[PBEsol] Al2AsP (P3m1, #156): formation energy = -0.5 eV atom⁻¹
[r2SCAN] Zr2InC MAX phase(10-10) slab, d_slab = 14.4 Å: workfunction = 3.5 eV
[PBEsol] ζ-Nb4C3(11-20) slab, d_slab = 4.7 Å: mean NN distance = 2.065 Å, extent of the slab's atomic coordinates along the surface normal = 3.190 Å, smallest interatomic separation = 1.991 Å
[PBEsol] NbW(010) slab (Cmme, #67), d_slab = 9.2 Å: DOS within ~0.2 eV of E_F = 0.930 states/eV per atom